GB diffusion of Zn in the Σ5 (210)[001] symmetric tilt GB of fcc Cu | r2SCAN (remark: this method missed its lab check) | Q ∥ [1-20] (incl. any defect formation): 0.87 eV